the reaction AlFI* → AlF* + I* on Al-terminated D023-ZrAl3(110); rev-vdW-DF2; Al-I distance in the transition state (breaking bond): 2.99 Å; magnitude of the transition state's imaginary frequency (rigid slab): 26 cm-1; net Bader charge on the adsorbate in the transition state: -0.72 e; zero-point correction to the forward barrier: -0.01 eV
reaction AlCpI* → Al(Cp)* + I* on Al/Cu-terminated η2-CuAl(001) (axes b < c < a); rev-vdW-DF2; Al-I distance in the transition state (breaking bond): 4.69 Å; magnitude of the transition state's imaginary frequency (rigid slab): 7 cm-1; net Bader charge on the adsorbate in the transition state: -1.34 e; zero-point correction to the forward barrier: -0.09 eV